compound  symmetry  theory  average volume per atom [Å³/atom]
Ni₇Hg  No. 225  MACE-MPA-0 (machine-learned potential)  12